Task: estimate the r2SCAN+rVV10 result for CeCs2Se4Y [P-3m1, #164].
Answer: EFG tensor eigenvalue V_zz for Cs -14.1 ×10²¹ V/m², asymmetry parameter of the electric field gradient at Cs 0.00, magnitude of C_Q(Cs) 1.17 MHz, frequency of the uppermost Cs NQR line 0.250 MHz, EFG tensor eigenvalue V_zz for Y 2.35 ×10²¹ V/m² and asymmetry parameter of the electric field gradient at Y 0.00

Task: estimate the DFT (r2SCAN) result for NbVW4 [P4/mmm].
Answer: EFG tensor eigenvalue V_zz for Nb 1.70 ×10²¹ V/m², asymmetry parameter of the electric field gradient at Nb 0.00, magnitude of C_Q(Nb) 13.2 MHz, frequency of the uppermost Nb NQR line 2.20 MHz, EFG tensor eigenvalue V_zz for V -0.32 ×10²¹ V/m² and asymmetry parameter of the electric field gradient at V 0.00

Q: What does r2SCAN+rVV10 give for Na6MnTe4 [P63mc]?
A: The EFG tensor eigenvalue V_zz for Mn is 0.28 ×10²¹ V/m², the asymmetry parameter of the electric field gradient at Mn is 0.03, the magnitude of C_Q(Mn) is 2.26 MHz and the frequency of the uppermost Mn NQR line is 0.676 MHz.

Task: estimate the DFT (r2SCAN) result for Ag2Sc3Y [Pmc21, #26].
Answer: EFG tensor eigenvalue V_zz for Y -2.17 ×10²¹ V/m² and asymmetry parameter of the electric field gradient at Y 0.27